Computed values

[LDA] boron nitride (Fmm2), free-standing 2D crystal, 3 layers: directional harmonic mean hole mass ⟨1/m_h*⟩⁻¹ = 0.676 m_e
[optB88-vdW] graphite (carbon) (P63/mmc), H(i)^0 center, 36-atom cell (remark: doubtful: the moment doesn't fit the electron count, so bands are partly filled on this k-mesh): cell spin magnetic moment = 0.750 μ_B, largest local magnetic moment (spin contribution) = 0.115 μ_B
[r2SCAN] InGaPAs (R3m), (11-20) surface, 8.1 Å film: valence band maximum below the vacuum level = 5.34 eV
[PET-OMAD-S (machine-learned potential)] TlGaSeTe (Fmmm): cell volume per atom = 27.6 Å3/atom